compound; space group; theory; result
pyrochlore lanthanum stannate; -; r2SCAN meta-GGA; "G 86 GPa; Young's modulus E 221 GPa"
hexagonal MgTeS3 (11-20) surface; P63, no. 173; r2SCAN+rVV10; specific surface energy 0.48 J m-2
monoclinic YbMn4Be10As10; C2/m, no. 12; r2SCAN meta-GGA; "volumetric mass density 5.13 g cm⁻³; formation energy ΔEcp relative to the most competing phases 20 meV per atom; crystal binding energy relative to isolated atoms 3.62 eV/atom"
cubic Na4CaCd12In12; I-43m, no. 217; r2SCAN meta-GGA; V/N 24.1 Å³ per atom